Calculated properties

compound	case	method	remark	final kinetic energy of the scattered Ar atom [eV]	reflected Ar energy as a percentage of its incident energy [%]
a-SiO2 bearing 4.1 Si–CH3 groups per nm²	one impact of a neutral 15 eV Ar atom, incident along the normal, aimed at a point 0.1 Å from the middle of the widest gap between the top atoms, on a line that passes 1.83 Å from O 1.7 Å below the top and 1.53 Å from O 2.5 Å below the top, slab at 0 K	r2SCAN molecular dynamics	not checked against measurements; the total energy wasn't well conserved; one trajectory, not a mean; a learned potential made the glass	1.32	8.8